Calculated properties

GaBa3N3 (P6_3/m)
functional: two-component LDA
defect-free positron lifetime τ_bulk: 207 ps

Zr4Hf2Tl3N4 (0001) (P-6m2)
functional: DFT-r2SCAN
specific surface energy: 0.59 J/m^2